Simulation summary

[harmonic transition-state theory on RPBE//rev-vdW-DF2] the reaction CH3CH2CH2* → CH3CHCH2* + H* on Ir(100): log10(kf/s⁻¹) at 200 °C = 9.5, log10(kf/s⁻¹) at 300 °C = 10.1, log10(kf/s⁻¹) at 400 °C = 10.4, log10 kb (s⁻¹ per site, unit coverages) at 300 °C = 6.3
[harmonic transition-state theory on optB88-vdW//rev-vdW-DF2] the reaction SiH2F* → SiHF* + H* on Si-terminated HfSi(210) (axes b < c < a) (remark: the same calculation in rev-vdW-DF2 missed its lab check on barriers): log10(kf/s⁻¹) at 200 °C = 10.8, log10(kf/s⁻¹) at 300 °C = 11.3, log10(kf/s⁻¹) at 400 °C = 11.6, log10 kb (s⁻¹ per site, unit coverages) at 300 °C = 11.4
[harmonic transition-state theory on rev-vdW-DF2] reaction Ta(NH3)Cp2* → Ta(NH3)(Cp)* + (Cp)* on N-terminated ε-TaN(10-11) (remark: this method missed its lab check on barriers; a much lower path may exist; an earlier saddle may be higher; only an estimate, as no saddle converged): log10(kf/s⁻¹) at 200 °C = -0.1, log10(kf/s⁻¹) at 300 °C = 2.5, log10(kf/s⁻¹) at 400 °C = 4.4, log10 kb (s⁻¹ per site, unit coverages) at 300 °C = -4.0
[harmonic transition-state theory on RPBE//rev-vdW-DF2] SiH3Cl* → SiH3* + Cl* step on Ni/Si-terminated NiSi(111) carrying 1.3 preadsorbed N,N'-diisopropylacetamidinate (iPr-amd) ligands per nm², 1.54 nm² cell, iPr-amd: N,N'-diisopropylacetamidinate (remark: an adsorbed state may be short-lived; only an estimate, as no saddle converged; the reactant is unbound in this method, so this means little): log10(kf/s⁻¹) at 200 °C = 2.2, log10(kf/s⁻¹) at 300 °C = 3.8, log10(kf/s⁻¹) at 400 °C = 5.0
[harmonic transition-state theory on rev-vdW-DF2] reaction Ru(C2H5)Cp(CO)2* → Ru(C2H5)Cp(CO)* + CO* on Ru(10-15) precovered with 8.9 CO per nm², supercell area of 1.69 nm² (remark: this method missed its lab check on clean surfaces' barriers; may be too fast, as any rise to the separated fragments isn't counted): log10(kf/s⁻¹) at 200 °C = 4.7, log10(kf/s⁻¹) at 300 °C = 6.1, log10(kf/s⁻¹) at 400 °C = 7.2
[harmonic transition-state theory on rev-vdW-DF2] reaction Mo((CH3)3CN)(N(CH3)2)* → Mo(N(CH3)2)* + (CH3)3CN* on Mo/Si-terminated tetragonal MoSi2(110) (remark: this method missed its lab check on barriers; no saddle, and the path may rise further): log10(kf/s⁻¹) at 200 °C = 2.8, log10(kf/s⁻¹) at 300 °C = 4.5, log10(kf/s⁻¹) at 400 °C = 5.7, log10 kb (s⁻¹ per site, unit coverages) at 300 °C = 6.9
[harmonic transition-state theory on rev-vdW-DF2] reaction Zr(N(CH3)2)4* → Zr(N(CH3)2)3* + N(CH3)2* on Al-terminated D023-ZrAl3(110) (remark: this method missed its lab check on barriers): log10(kf/s⁻¹) at 200 °C = 11.1, log10(kf/s⁻¹) at 300 °C = 11.4, log10(kf/s⁻¹) at 400 °C = 11.6, log10 kb (s⁻¹ per site, unit coverages) at 300 °C = 0.5, log10 of the reactive sticking coefficient at 300 °C = 0.0
[harmonic transition-state theory on RPBE//rev-vdW-DF2] reaction H2* → 2 H* on Si-terminated PtSi(011) (axes b < a < c) precovered with 6.3 Cl per nm², supercell area of 1.58 nm² (remark: the surface itself rearranges): log10(kf/s⁻¹) at 200 °C = 0.6, log10(kf/s⁻¹) at 300 °C = 2.0, log10(kf/s⁻¹) at 400 °C = 3.1, log10 kb (s⁻¹ per site, unit coverages) at 300 °C = 7.9, log10 of the unblocked reaction probability per gas-surface encounter at 300 °C (no blocking by the layer) = -9.5